Simulation summary

BaSrTiPbO6 (Pmm2) (+2.4% biaxial strain in the (001) plane) was studied in DFT-PBE, where its energy relative to the unstrained structure equals 11.09 meV per atom and its avg. in-plane stress (+ = tension) equals 4.951 GPa.

Al1 C1 Ta1 W1 (No. 160) was studied in PW91, where its lowest optical-branch frequency at the BZ center (negative for an imaginary mode) equals 120.2 cm⁻¹.